First-principles data

RPBE run on C/Fe(100) (single adatom) finished: d(ad–Fe), shortest, most stable site = 1.95 angstrom, height above the topmost atom of the clean surface at the most stable adsorption site = 0.44 angstrom, Bader charge at the lowest-energy site = -1.16 e, abs(μ_spin) on the adatom (Hirshfeld, lowest site) = 0.16 μB